Simulation summary

1. hexagonal Hf2TiN(20-23) surface in P63/mmc, hexagonal: r²SCAN surface energy σ 2.12 J m⁻²
2. ZrGe in Pnma, (001) surface: r²SCAN workfunction 3.77 eV
3. orthorhombic CaTiO3 in Pnma: r2SCANh (remark: without LO-TO splitting) top zone-centre optical mode 832 cm-1
4. hexagonal LuMn3B2 in P6/mmm, hexagonal: r²SCAN calculated density 8.37 g/cm³, energy above the lowest-energy combination of other phases 48 meV per atom, crystal binding energy relative to isolated atoms 4.73 eV per atom, DOS at the Fermi level 0.50 per eV per atom